Simulation summary

When spinel cadmium chromium sulfide (no spin) is calculated with PBEsol+U (remark: doubtful: it includes the strain energy of another functional's geometry), the energy difference ΔE relative to the ferromagnetically initialised solution is 2517 meV per Cr atom.